DFT results

1. ZrPtSi [Pnma, orthorhombic], +3% equibiaxial strain in (001): r²SCAN+D3(BJ) energy relative to the unstrained cell 31.41 meV/atom, mean in-plane stress, positive in tension 9.829 GPa
2. K2NaAlF6 [Fm-3m], +2% biaxial strain in the (111) plane, other dimensions held: r2SCAN meta-GGA energy relative to the unstrained cell 3.966 meV/atom, mean in-plane stress, positive in tension 2.287 GPa
3. InGa2N3 [P3m1, trigonal], +2% equibiaxial strain in (0001): DFT (PBEsol) energy relative to the unstrained cell 9.326 meV/atom, mean in-plane stress, positive in tension 6.203 GPa
4. WMoRu6 [P-6m2, hexagonal], +2% equibiaxial strain in (0001), other strain components zero: PET-OMat-S (machine-learned potential) energy relative to the unstrained cell 22.12 meV/atom, mean in-plane stress, positive in tension 11.43 GPa
5. NaLiNb2O6 [R3, rhombohedral], ε_[0001] = +1%, uniaxial: PET-OMAD-S+D3(BJ) (machine-learned potential) energy relative to the unstrained cell 0.628 meV/atom, uniaxial stress, positive in tension 1.776 GPa
6. SnMoS4 [P-6m2, hexagonal], ε_[0001] = +4.5%, uniaxial: DFT-LDA energy relative to the unstrained cell 4.015 meV/atom, uniaxial stress, positive in tension 1.538 GPa
7. MoSeTe [P6_3mc, hexagonal], +1% equibiaxial strain in (0001): PBE+D3(BJ) energy relative to the unstrained cell 2.335 meV/atom, mean in-plane stress, positive in tension 1.798 GPa
8. CdMg2ZnTe4 [P-42m, tetragonal], ε_[100] = +2%, uniaxial: CHGNet 0.3.0+D3(BJ) (machine-learned potential) energy relative to the unstrained cell 0.269 meV/atom, uniaxial stress, positive in tension 0.135 GPa